NbN in P-6m2, F bound to the N vacancy by RPBE on rescaled r²SCAN geometries (remark: not checked against measurements) → log10 of the vacancy concentration per host atom required to trap 50% of the F at 100 °C -48.9, log10 of the vacancy concentration per host atom required to trap 50% of the F at 400 °C -27.4, log10 of the vacancy concentration per host atom required to trap 50% of the F at 800 °C -17.5